| compound | space group | theory | remark | energy of mixing from SrTiO3 and SrZrO3 in the I4/mcm structure [meV/atom] |
|---|---|---|---|---|
| Sr2ZrTiO6 | I4/m | PET-OMat-S (machine-learned potential) | doubtful: the cell and its end members may not have kept one structure | 7.553 |